Calculated properties

Within hybrid DFT (HSE06), SbAs3 (Pmmn) is found to have a calculated band gap in the presence of spin-orbit coupling of 0.00 eV.
AgHfSc2N (P4/mmm) was studied in DFT (r2SCAN), where its calculated band gap in the presence of spin-orbit coupling equals 0.00 eV.
Al4Pd3Ir (P4/mmm) was studied in DFT (r2SCAN), where its calculated band gap in the presence of spin-orbit coupling equals 0.00 eV.
Sn2NpCs3Te6 (C2/m) was studied in r2SCAN+rVV10, where its calculated band gap in the presence of spin-orbit coupling equals 0.00 eV.
Within DFT (r2SCAN), Hf4AuN3 (P63/mmc) is found to have a calculated band gap in the presence of spin-orbit coupling of 0.00 eV.
Within r2SCAN+rVV10, NbRuTe (R-3m) is found to have a calculated band gap in the presence of spin-orbit coupling of 0.00 eV.
Ga3Pt4NiLa2 (P-4m2) was studied in DFT (r2SCAN), where its calculated band gap in the presence of spin-orbit coupling equals 0.00 eV.
Within hybrid DFT (HSE06), Pt5LaSb (R-3) is found to have a calculated band gap in the presence of spin-orbit coupling of 0.00 eV.
AlCoPu (Amm2) was studied in DFT (r2SCAN), where its calculated band gap in the presence of spin-orbit coupling equals 0.00 eV.
AuPt5P (P4/mmm) was studied in DFT (r2SCAN), where its calculated band gap in the presence of spin-orbit coupling equals 0.00 eV.
Within DFT (r2SCAN), SnPt4Mg5 (P4/mmm) is found to have a calculated band gap in the presence of spin-orbit coupling of 0.00 eV.
Within DFT (r2SCAN), CuAu6Al2 (Fmmm) is found to have a calculated band gap in the presence of spin-orbit coupling of 0.00 eV.
Within DFT (r2SCAN), Pt3Ni (P63/mmc) is found to have a calculated band gap in the presence of spin-orbit coupling of 0.00 eV.
Within DFT (r2SCAN), SnSrS2F (P4/nmm) is found to have a calculated band gap in the presence of spin-orbit coupling of 0.00 eV.
HfRhPdAl (F-43m) was studied in DFT (r2SCAN), where its calculated band gap in the presence of spin-orbit coupling equals 0.00 eV.
SnZnTi6 (Pm-3) was studied in DFT (r2SCAN), where its calculated band gap in the presence of spin-orbit coupling equals 0.00 eV.
Al8Ir4Ti3 (Fm-3m) was studied in DFT (r2SCAN), where its calculated band gap in the presence of spin-orbit coupling equals 0.00 eV.
Au2CuPt (P4/mmm) was studied in DFT (r2SCAN), where its calculated band gap in the presence of spin-orbit coupling equals 0.00 eV.
Ta3S4 (P63/m) was studied in hybrid DFT (HSE06), where its calculated band gap in the presence of spin-orbit coupling equals 0.00 eV.
Au2Rb6O (P21/c) was studied in DFT (r2SCAN), where its calculated band gap in the presence of spin-orbit coupling equals 0.00 eV.
Within r2SCAN+rVV10, AsTe3 (Cmmm) is found to have a calculated band gap in the presence of spin-orbit coupling of 0.00 eV.
Within DFT (r2SCAN), Sn7Cu2Sr3 (Cmmm) is found to have a calculated band gap in the presence of spin-orbit coupling of 0.00 eV.
Within DFT (r2SCAN), In5Ir4Ni (P4/mmm) is found to have a calculated band gap in the presence of spin-orbit coupling of 0.00 eV.
Within r2SCAN+rVV10, K3Cr3TaSe8 (R-3m) is found to have a calculated band gap in the presence of spin-orbit coupling of 0.00 eV.
Within DFT (r2SCAN), Ir4Rh2Fe3 (C2/m) is found to have a calculated band gap in the presence of spin-orbit coupling of 0.00 eV.
Within DFT (r2SCAN), Pt5Co (C2/m) is found to have a calculated band gap in the presence of spin-orbit coupling of 0.00 eV.
La4RhIrAu2 (P2/m) was studied in DFT (r2SCAN), where its calculated band gap in the presence of spin-orbit coupling equals 0.00 eV.
CaMgAuGa (Cmc21) was studied in DFT (r2SCAN), where its calculated band gap in the presence of spin-orbit coupling equals 0.00 eV.
AgBiSn2S4 (P2/m) was studied in hybrid DFT (HSE06), where its calculated band gap in the presence of spin-orbit coupling equals 0.00 eV.
Ga2TaNb2S6 (R32) was studied in r2SCAN+rVV10, where its calculated band gap in the presence of spin-orbit coupling equals 0.00 eV.
Ta3Co5B2 (P4/mbm) was studied in DFT (r2SCAN), where its calculated band gap in the presence of spin-orbit coupling equals 0.00 eV.
CuHf (P4/nmm) was studied in DFT (r2SCAN), where its calculated band gap in the presence of spin-orbit coupling equals 0.00 eV.